tetragonal Ba₄MnSb₄ in No. 137 by r2SCAN+rVV10 -> μ0M 0.099 T, spin polarization at the Fermi level 91 %